Simulation summary

When HfCl4 adsorbed on a full inhibitor layer of phenylphosphonic acid (bound by PhPO3H2 + OH* → PC6H6O3* + H2O; 3.4 per nm²) on amorphous SiO2 with 4.1 OH per nm² (1.45 nm² cell) is calculated with transition-state theory on ωB97M-V//r2SCAN+rVV10 (remark: not checked against measurements; one patch of a glass that a learned potential made; the slab has a lower form; with estimated vibrations), the Arrhenius E$_{des}$ for intact molecular desorption at 250 °C is 1.82 eV, the decadic logarithm of the molecular desorption rate constant in s⁻¹ at 150 °C is -3.8, the decadic logarithm of the molecular desorption rate constant in s⁻¹ at 250 °C is 0.4 and the decadic logarithm of the molecular desorption rate constant in s⁻¹ at 350 °C is 3.2. When (cyclopentadienyl)tris(dimethylamido)hafnium adsorbed on amorphous HfO$_{2}$ with 6.7 × 10¹⁴ F atoms/cm² (1.19 nm² of surface per supercell) is calculated with transition-state theory on rev-vdW-DF2//r2SCAN+rVV10 (remark: not checked against measurements; one patch of a glass that a learned potential made; the slab has a lower form), the Arrhenius E$_{des}$ for intact molecular desorption at 250 °C is 1.57 eV, the decadic logarithm of the molecular desorption rate constant in s⁻¹ at 150 °C is 4.4, the decadic logarithm of the molecular desorption rate constant in s⁻¹ at 250 °C is 8.0, the decadic logarithm of the molecular desorption rate constant in s⁻¹ at 350 °C is 10.4 and the decadic logarithm of the molecular desorption rate constant in s⁻¹ at 450 °C is 12.1. We ran transition-state theory on rev-vdW-DF2//r2SCAN+rVV10 on Mo(CO)6 adsorbed on a full inhibitor layer of butyltrihydroxysilane (bound by Si(nBu)(OH)3 → SiC4H11O3* + ½ H2; 5.6 per nm²), less one molecule per cell, on clean TiN(100) (1.78 nm² of surface per supercell) (remark: not checked against measurements; its electronic state is in doubt; with estimated vibrations) and found that its Arrhenius E$_{des}$ for intact molecular desorption at 250 °C is 0.39 eV, its decadic logarithm of the molecular desorption rate constant in s⁻¹ at 150 °C is 11.7 and its decadic logarithm of the molecular desorption rate constant in s⁻¹ at 250 °C is 12.6. When MoCl5 adsorbed on a full inhibitor layer of butanethiol (bound by BuSH → C4H9S* + H*; 4.4 per nm²) on bare Pnma-NiSi(010) (b < a, c) (1.13 nm² of surface per supercell) is calculated with transition-state theory on optB88-vdW//r2SCAN+rVV10 (remark: not checked against measurements; each molecule is taken to wait as the bound ion; the adsorbed precursor is ionized, so this holds only at about one per cell; the slab has a lower form; with estimated vibrations), the Arrhenius E$_{des}$ for intact molecular desorption at 400 °C is 1.46 eV, the decadic logarithm of the molecular desorption rate constant in s⁻¹ at 250 °C is 2.7, the decadic logarithm of the molecular desorption rate constant in s⁻¹ at 400 °C is 5.9 and the decadic logarithm of the molecular desorption rate constant in s⁻¹ at 550 °C is 7.9. We ran transition-state theory on r2SCAN+rVV10 on MoCl5 adsorbed on hydroxylated rutile SnO$_{2}$ (110) slab with 4.7 terminal OH/nm² and 4.7 bridging OH/nm² (1.29 nm² of surface per supercell) (remark: not checked against measurements; includes a surface proton's move; sensitive to the slab's thickness) and found that its Arrhenius E$_{des}$ for intact molecular desorption at 250 °C is 1.95 eV, its log10 of the frequency factor for molecular desorption in s⁻¹ at 250 °C is 18.0, its decadic logarithm of the molecular desorption rate constant in s⁻¹ at 150 °C is -5.3, its decadic logarithm of the molecular desorption rate constant in s⁻¹ at 250 °C is -0.8, its decadic logarithm of the molecular desorption rate constant in s⁻¹ at 350 °C is 2.2 and its decadic logarithm of the molecular desorption rate constant in s⁻¹ at 450 °C is 4.3. When tricarbonyl(2,3-dimethylbutadiene)ruthenium adsorbed on Si(100)-(2×1), with one NH2 and one H on each dimer, and every NH2 on the same side of the row (1.18 nm² cell) is calculated with transition-state theory on HSE06-D3(BJ)//r2SCAN+rVV10 (remark: not checked against measurements), the Arrhenius E$_{des}$ for intact molecular desorption at 250 °C is 0.57 eV, the decadic logarithm of the molecular desorption rate constant in s⁻¹ at 150 °C is 11.0 and the decadic logarithm of the molecular desorption rate constant in s⁻¹ at 250 °C is 12.3. We ran transition-state theory on optB88-vdW//r2SCAN+rVV10 on (cyclopentadienyl)trimethoxohafnium adsorbed on a full inhibitor layer of butanethiol (bound by BuSH → C4H9S* + ½ H2; 6.1 per nm²), less one molecule per cell, on bare Cu(111) (1.48 nm² cell) (remark: not checked against measurements; with estimated vibrations) and found that its Arrhenius E$_{des}$ for intact molecular desorption at 250 °C is 0.94 eV, its decadic logarithm of the molecular desorption rate constant in s⁻¹ at 150 °C is 7.1, its decadic logarithm of the molecular desorption rate constant in s⁻¹ at 250 °C is 9.3 and its decadic logarithm of the molecular desorption rate constant in s⁻¹ at 350 °C is 10.7. When H2 adsorbed on amorphous WO3 with 4.1 OH per nm² (a model of tungsten's native oxide), carrying the product of MoO2(acac)2 → MoO2(acac)* + acac* (1.46 nm² cell) is calculated with transition-state theory on optB88-vdW//r2SCAN+rVV10 (remark: not checked against measurements; one patch of a glass that a learned potential made; the precursor's own reaction is doubtful), the Arrhenius E$_{des}$ for intact molecular desorption at 250 °C is 0.01 eV, the decadic logarithm of the molecular desorption rate constant in s⁻¹ at 150 °C is 12.5, the decadic logarithm of the molecular desorption rate constant in s⁻¹ at 250 °C is 12.5, the decadic logarithm of the molecular desorption rate constant in s⁻¹ at 350 °C is 12.5 and the decadic logarithm of the molecular desorption rate constant in s⁻¹ at 450 °C is 12.5. We ran transition-state theory on rev-vdW-DF2//r2SCAN+rVV10 on HfCl4 adsorbed on a full inhibitor layer of pinacolborane (bound by HBpin → BC6H12O2* + ½ H2; 2.7 per nm²), less one molecule per cell, on bare W(110) (1.48 nm² cell) (remark: not checked against measurements; the inhibitors move aside, over an unknown barrier; with estimated vibrations) and found that its Arrhenius E$_{des}$ for intact molecular desorption at 250 °C is 2.64 eV, its decadic logarithm of the molecular desorption rate constant in s⁻¹ at 150 °C is -13.1, its decadic logarithm of the molecular desorption rate constant in s⁻¹ at 250 °C is -7.1 and its decadic logarithm of the molecular desorption rate constant in s⁻¹ at 350 °C is -3.0. We ran transition-state theory on optB88-vdW//r2SCAN+rVV10 on HfCl4 adsorbed on a full inhibitor layer of butanethiol (bound by BuSH → C4H9S* + ½ H2; 5.0 per nm²) on Mo(110)-(2×1)-O (0.5 ML, threefold hollow sites) (1.82 nm² of surface per supercell) (remark: not checked against measurements; with estimated vibrations) and found that its Arrhenius E$_{des}$ for intact molecular desorption at 250 °C is 0.53 eV, its decadic logarithm of the molecular desorption rate constant in s⁻¹ at 150 °C is 10.2, its decadic logarithm of the molecular desorption rate constant in s⁻¹ at 250 °C is 11.4 and its decadic logarithm of the molecular desorption rate constant in s⁻¹ at 350 °C is 12.2. When bis(ethylcyclopentadienyl)ruthenium adsorbed on a full inhibitor layer of aniline (bound by aniline + OH* → C6H6N* + H2O; 2.7 per nm²), less one molecule per cell, on a-MoO$_{3}$ surface (4.1 OH nm⁻²) representing the native oxide of molybdenum (1.46 nm² of surface per supercell) is calculated with transition-state theory on HSE06-D3(BJ)//r2SCAN+rVV10 (remark: not checked against measurements; one patch of a glass that a learned potential made; with estimated vibrations), the Arrhenius E$_{des}$ for intact molecular desorption at 250 °C is 0.98 eV, the decadic logarithm of the molecular desorption rate constant in s⁻¹ at 150 °C is 6.6, the decadic logarithm of the molecular desorption rate constant in s⁻¹ at 250 °C is 8.8 and the decadic logarithm of the molecular desorption rate constant in s⁻¹ at 350 °C is 10.3. When MoCl5 adsorbed on a full inhibitor layer of trimethoxy(propyl)silane (bound by Si(nPr)(OMe)3 + H* → SiC5H13O2* + CH4O; 1.6 per nm²) on amorphous Ta2O5 with 4.7 OH per nm² (1.27 nm² cell) is calculated with transition-state theory on r2SCAN+rVV10 (remark: not checked against measurements; one patch of a glass that a learned potential made; the slab has a lower form; with estimated vibrations), the Arrhenius E$_{des}$ for intact molecular desorption at 400 °C is 1.16 eV, the log10 of the frequency factor for molecular desorption in s⁻¹ at 400 °C is 17.6, the decadic logarithm of the molecular desorption rate constant in s⁻¹ at 250 °C is 6.5, the decadic logarithm of the molecular desorption rate constant in s⁻¹ at 400 °C is 9.0 and the decadic logarithm of the molecular desorption rate constant in s⁻¹ at 550 °C is 10.5.